Calculated properties

Within PBEsol, La2OS2 in Cmc21 (remark: without LO-TO splitting) is found to have a maximum zone-center phonon frequency (no LO-TO splitting) of 387 cm-1.
Within PBEsol, Rb₃CrH₆ in Fm-3m (remark: without LO-TO splitting) is found to have a maximum zone-center phonon frequency (no LO-TO splitting) of 1600 cm-1.
Within PBEsol, CsK₂At₃ in P-3m1 (remark: without LO-TO splitting) is found to have a maximum zone-center phonon frequency (no LO-TO splitting) of 116 cm-1.
Sc₃MnC₃ in Cmcm was studied in PBEsol (remark: without LO-TO splitting), where its maximum zone-center phonon frequency (no LO-TO splitting) equals 816 cm-1.
Mg₂Sn₂GeO₈ in C2/m was studied in MACE-MPA-0 (machine-learned potential) (remark: without LO-TO splitting), where its maximum zone-center phonon frequency (no LO-TO splitting) equals 692 cm-1.
YZr₅In₆ in Immm was studied in PBEsol (remark: without LO-TO splitting), where its maximum zone-center phonon frequency (no LO-TO splitting) equals 196 cm-1.
Within PBEsol, FeTi₂Si₂ in P4/mbm (remark: without LO-TO splitting) is found to have a maximum zone-center phonon frequency (no LO-TO splitting) of 478 cm-1.
Within PBEsol, Pd2Au3CuSn6 in C2/m (remark: without LO-TO splitting) is found to have a maximum zone-center phonon frequency (no LO-TO splitting) of 210 cm-1.
Within PBEsol, YCo₂Zn in R3m (remark: without LO-TO splitting) is found to have a maximum zone-center phonon frequency (no LO-TO splitting) of 248 cm-1.
Within PET-OMat-S (machine-learned potential), HfSb₂ in I4/mcm (remark: without LO-TO splitting) is found to have a maximum zone-center phonon frequency (no LO-TO splitting) of 189 cm-1.
Within PBEsol+SOC, BaAgSn in P4/nmm (remark: without LO-TO splitting) is found to have a maximum zone-center phonon frequency (no LO-TO splitting) of 139 cm-1.
Within PET-OMat-S (machine-learned potential), CrIrAl₂ in Fm-3m (remark: without LO-TO splitting) is found to have a maximum zone-center phonon frequency (no LO-TO splitting) of 316 cm-1.
Ti₆CO₂ in Pnnm was studied in PBEsol (remark: without LO-TO splitting), where its maximum zone-center phonon frequency (no LO-TO splitting) equals 686 cm-1.
Within PBEsol, Ag₂GaAl₆ in C2/m (remark: without LO-TO splitting) is found to have a maximum zone-center phonon frequency (no LO-TO splitting) of 283 cm-1.
Within MACE-MPA-0 (machine-learned potential), Ti₆ZnAs₂ in P-62m (remark: without LO-TO splitting) is found to have a maximum zone-center phonon frequency (no LO-TO splitting) of 278 cm-1.
Within PBEsol, Y5SiSe5 in C2/m (remark: without LO-TO splitting) is found to have a maximum zone-center phonon frequency (no LO-TO splitting) of 316 cm-1.